DFT results

r2SCAN predicts that a Ta_V center in V2TiWO8 in Cmmm (substitution level 1/4) (remark: doubtful) has a spin polarization P close to the Fermi level of 73.32 % and a total spin moment ms of the cell of 6 μ_B.

r²SCAN+D3(BJ) gives HfPtSe3Te in Cm a density of states within about 0.4 eV of the Fermi energy of 0.172 states/eV per atom.

LDA gives HfCs2Br4ClI in I4mm (remark: doubtful) an average electron effective mass of 1.49 mₑ.

LDA gives P substituting for Se in Ti3Se2 in I4/mmm (1 in 10) a density of states within about 0.4 eV of the Fermi energy of 0.725 states/eV per atom.